First-principles data

- bare (110)-oriented tantalum surface, surface Ta atom (bonded to 10 Ta, and to O of the adsorbate; 0.1 Å above the adsorbate-free surface's top heavy atom; one of 2 alike) beside intact adsorbed iPrOH, surface concentration Γ = 0.81 nm⁻²: RPBE ΔSCF on r2SCAN+rVV10 geometries (remark: at best metastable, as a reacted form is lower) E$_B$(Ta 4f7/2) (E$_F$ = 0, calibrated to one experimental line) 22.06 eV, XPS chemical shift of Ta 4f7/2 from the substrate component 0.49 eV